Task: estimate the PET-MAD, by classical dynamics result for LiN (space group Pnma) (temperature: 800).
Answer: mean linear thermal expansion from 300 K to 800 K in dynamics under a universal potential 33.8 10⁻⁶/K